Computed values

PBEsol+DMFT predicts that Ni2In3 (P-3m1) has a long-time d-shell moment in the paramagnet (maximum over sites) of 0.033 Bohr magnetons, a highest instantaneous on-site magnetic moment of the d electrons of 0.953 Bohr magnetons and a mass enhancement m*/m of 1.215.
PBEsol+DMFT gives γ′-TiCo3 (-2.4% biaxial strain in the (110) plane) a long-time d-shell moment in the paramagnet (maximum over sites) of 0.360 Bohr magnetons, a highest instantaneous on-site magnetic moment of the d electrons of 1.616 Bohr magnetons and a mass enhancement m*/m of 1.628.
PBEsol+DMFT gives RuLiZn2 (P4/mmm, tetragonal) a long-time d-shell moment in the paramagnet (maximum over sites) of 0.094 Bohr magnetons, a highest instantaneous on-site magnetic moment of the d electrons of 1.335 Bohr magnetons and a mass enhancement m*/m of 1.173.
PBEsol+DMFT gives V6CO2 (P-31m, trigonal) (on the lattice of Ti6CO2) a long-time d-shell moment in the paramagnet (maximum over sites) of 0.396 Bohr magnetons, a highest instantaneous on-site magnetic moment of the d electrons of 1.969 Bohr magnetons and a mass enhancement m*/m of 1.560.
PBEsol+DMFT gives Co2N (Pnnm, orthorhombic) (+1.6% biaxial strain in the (001) plane) a long-time d-shell moment in the paramagnet (maximum over sites) of 0.325 Bohr magnetons, a highest instantaneous on-site magnetic moment of the d electrons of 1.557 Bohr magnetons and a mass enhancement m*/m of 1.695.
PBEsol+DMFT gives Ti4GeC2S (P-6m2, hexagonal) a long-time d-shell moment in the paramagnet (maximum over sites) of 0.064 Bohr magnetons, a highest instantaneous on-site magnetic moment of the d electrons of 1.561 Bohr magnetons and a mass enhancement m*/m of 1.108.
PBEsol+DMFT predicts that NiAu3 (P4/mmm, tetragonal) has a long-time d-shell moment in the paramagnet (maximum over sites) of 0.373 Bohr magnetons, a highest instantaneous on-site magnetic moment of the d electrons of 1.002 Bohr magnetons and a mass enhancement m*/m of 1.998.
PBEsol+DMFT gives Cs2PdBr4 (I4/mmm, tetragonal) a long-time d-shell moment in the paramagnet (maximum over sites) of 0.000 Bohr magnetons and a highest instantaneous on-site magnetic moment of the d electrons of 0.798 Bohr magnetons.